Li2SnGeCl6 (R3) was studied in r²SCAN+rVV10, where its ab-plane hole mass equals 13 mₑ and its effective mass of holes in the c direction equals 5.1 mₑ.

Within r²SCAN+rVV10, monoclinic CsRbHfSe₃ (cesium rubidium hafnium selenide) (C2/c) is found to have a hole effective mass mh* at 18° from [001] of 0.64 mₑ, an effective mass of holes at 18° to the bc-plane normal of 1.6 mₑ and a hole effective mass along b of 28 mₑ.

Within r²SCAN+rVV10, monoclinic C₁₆H₁₆ClNO₃S (P2₁) is found to have a mh* (∥ a) of 6.0 mₑ and a hole effective mass mh* normal to the (001) plane of 16 mₑ.

monoclinic Ba₃Sn₂P₄ (barium tin phosphide) (C2/c) was studied in r²SCAN+rVV10, where its hole effective mass along b equals 0.14 mₑ, its hole effective mass mh* at 28° from [001] equals 0.85 mₑ and its hole effective mass along a direction 2° from [101] equals 2.2 mₑ.